Computed values

r2SCAN meta-GGA predicts that an O atom (bonded to 3 In; 3.70 Å from the defect) at an O vacancy holding one H (charge +1; as H on metal; the missing O was bonded to 1 In and 2 Ga; nearest metals Ga at 2.1 Å, Ga at 2.4 Å, In at 2.7 Å, Zn at 3.2 Å and Zn at 3.2 Å) in a-In–Ga–Zn–O with cation ratio In:Ga:Zn = 2:1:2 (remark: not checked against measurements; a learned potential made the glass; without the cell's charged background, about 0.2 eV higher per unit of positive charge; with the core hole its sign may differ) has an initial-state oxygen 1s core-electron binding energy minus its mean value in the film without defects of -0.32 eV and an initial-state contribution to the O 1s binding energy shift, referenced to the same atom with no defect present of 0.37 eV.
r2SCAN+rVV10 gives the reaction SiHCl* → Si* + HCl(g) (elimination from an adsorbed fragment; the group's Cl leaves with one of its own H atoms) bridging neighbouring atoms of two dimers in one row (Ge and Ge) on otherwise clean Si(001)-(2×1) with all first-layer atoms being Ge (in-plane supercell area 2.36 nm²) (remark: the initial surface has a lower form) a change in zero-point energy on reaction to the separated products of -0.07 eV.